Crystal & Space group & System & Method & Energy per atom referenced to the C2-ordered phase with 48% unlike pairs [meV per atom] \\
\hline
In7P5As2 & C2 & C2 order with 52% unlike pairs & GFN1-xTB (tight binding) & -1.695 \\